Simulation summary

We ran GLLB-SC on ordered Hf0.75Ti0.25O2 in I-42m (remark: doubtful) and found that its mh* (harmonic average over directions) is 1.827 m0. When CaMgPI in R3m is calculated with GLLB-SC, the mh* (harmonic average over directions) is 0.635 m0. We ran optB88-vdW on MgSnO2 in Pm (at p = 2.5 GPa) and found that its mh* (harmonic average over directions) is 1.854 m0. We ran DFT-PBE on trigonal Te in P3121 (+1% biaxial strain in the (0001) plane, other dimensions held) (remark: doubtful: the gap is so narrow that the bands may be inverted) and found that its mh* (harmonic average over directions) is 0.120 m0. Experiment gives unstrained Te (P3121) a hole mass of 0.19 m_e (density-of-states).